Computed values

amorphous HfO2 bearing 6.7 OH groups per square nanometer, surface O atom (bonded to Hf, and to Hf of the adsorbate; 0.3 Å below the adsorbate-free surface's top heavy atom) beside the adsorbed product of the step O-H* + O-Hf(NMe2)3* → (O)2Hf(NMe2)2* + HNMe2 (earlier: Hf(NMe2)4 binds at O-H and loses NMe2 as HNMe2), θ = 0.84 nm⁻² by r2SCAN+rVV10 (remark: one small patch, and a learned potential made the glass; the product may have lower forms) => oxygen–hafnium bond length 1.97 Å, O(surface)-Hf(adsorbate) bond distance 1.95 Å
MgF2(110), ligand transfer F* + AlCl3 → Cl* + AlFCl2, which hands Cl to a top Mg atom (originally bonded to 5 F), 1.58 nm² supercell by RPBE//r2SCAN+rVV10 (remark: not checked against measurements) => adsorption energy of the unreacted molecule (negative = exothermic) -0.87 eV
W/o-Hf0.5Zr0.5O2/W stack in short circuit ((001)-oriented Pca2_1 film, (110)-oriented metal), 8 cation planes thick, ordered alloy, bcc W strained to fit the film, single domain, polarization counted from cubic fluorite, with Ga in place of all the outermost cations and 1/2 O removed for each outermost cation at its top interface, polarized away from the top interface, at the interface that the polarization points toward by r2SCAN+rVV10 (remark: not checked against measurements; an interface reacted) => area-normalised count of contacts from film hafnium to electrode tungsten 13.9 per nm², smallest interatomic separation between film-side Hf and electrode-side W 2.89 Å, average Hf–W contact length (Hf in the film, W in the electrode) 3.28 Å
amorphous oxide of In and Zn in the atomic ratio 1:5, O atom (bonded to 4 Zn at 1.95 to 2.08 Å), no defects, quench #3 by r2SCAN (remark: such values missed their lab check; a learned potential made the glass) => C_Q(¹⁷O) 2.57 MHz, asymmetry parameter η of the electric field gradient tensor 0.51
the reaction Rh(acac)(cod)* + O* → Rh(cyclo[CCH2CH2CHCHCH2CH2CH])(acac)* + OH* on Rh(100), acac: acetylacetonate, cod: 1,5-cyclooctadiene by harmonic transition-state theory on r2SCAN+rVV10//rev-vdW-DF2 (remark: the same calculation in rev-vdW-DF2 missed its lab check on barriers) => log₁₀(k1/s⁻¹), forward step, per site with θ = 1 for each adsorbed reactant, T = 200 °C 7.7, log₁₀(k1/s⁻¹), forward step, per site with θ = 1 for each adsorbed reactant, T = 300 °C 8.5, log₁₀(k1/s⁻¹), forward step, per site with θ = 1 for each adsorbed reactant, T = 400 °C 9.1, log₁₀(k_−1/s⁻¹), reverse step, per site with θ = 1 for each reacting adsorbate, T = 300 °C 2.2
H interstitial near the GeO2–Ge(110) interface, d = 0.9 Å from interface 2 into a-GeO2, bonding: 1 O (q = +1), 1 O (q = -1) by r2SCAN (remark: one site in one model; one charge is only metastable; includes a wider rearrangement of the stack; the H stays a proton, with its electrons on the stack's own atoms; the same calculation in HSE06 missed its lab check) => +1/-1 trap level above the germanium valence band edge 0.36 eV
silicon, F–C defect pair (F_i–C_i), spin state with total moment 1 μB for defect charge 0 and 0 μB for defect charge -1 by r2SCAN (remark: such barriers missed their lab check, and real ones can be far lower) => classical electron-capture energy barrier from the crossing of the configuration-coordinate curves, initial charge 0 0.11 eV, activation barrier for capture of an electron at charge 0, Marcus model 0.10 eV, Marcus barrier for hole capture in charge state -1 0.55 eV
diamond (carbon), N–Mg defect pair (N_C–Mg_C), charge +1, spin 1, about C3v symmetry, nucleus: C with 4 C at 1.52 to 1.55 Å, 2.32 Å from the atom with the most spin, mean of 6 alike by r2SCAN on HSE06 geometries (remark: in a test radical the isotropic part was over 25% off the all-electron value) => ¹³C isotropic hyperfine parameter a_iso 13.0 MHz, dipolar ¹³C hyperfine coupling constant T (A∥ = a_iso + 2T) 2.64 MHz
Fe-on-Ga substitutional defect near the amorphous SiO2/amorphous InGaZnO4 heterointerface, depth in a-InGaZnO4 = 2.6 Å, relative to interface 1 by HISS (remark: one site in one model; shallow levels aren't counted) => equilibrium trap charge state with EF at Ev of a-InGaZnO4 2 e, thermodynamically stable charge state for EF at the a-InGaZnO4 CBM 0.00 e
bare (111)-oriented silver surface, ordered monolayer of the carboxylic acid C12H24O2 (R-COOH → RCOO* + ½ H2, R = undecyl), packing density 3.97 molecules/nm², 2 per supercell by rev-vdW-DF2 (remark: not checked against measurements) => energy change per molecule on reaction of the gas with the uncoated surface (negative if energy is released) -1.06 eV, monolayer formation energy per unit area from the uncoated surface and the gas (negative if favourable) -4.2 eV/nm², bare-surface work function Φ0 4.78 eV
polar o-phase (Pca21) ZrO2 (101) film with 4 layers of metal ions and vacuum on both sides, without surface passivation, polar axis along [001] by HSE06 on r2SCAN+rVV10 geometries (remark: not checked against measurements; it may have no barrier to the lower form; only metastable) => vacuum level offset ΔE_vac (positive polar face minus negative polar face) -1.05 eV
amorphous In-Ga-Zn oxide (In:Ga:Zn = 1:4:1), O atom (bonded to 1 In and 2 Ga; 2.89 Å from the defect) at interstitial H (charge +1; as a hydroxyl; nearest metals Ga at 2.3 Å, Zn at 2.4 Å, Zn at 2.4 Å, Ga at 2.7 Å and Ga at 3.0 Å) by r2SCAN (remark: such values missed their lab check; a learned potential made the glass; the sign means little, as η is near 1) => C_Q(¹⁷O) -4.49 MHz, asymmetry parameter η of the electric field gradient tensor 0.99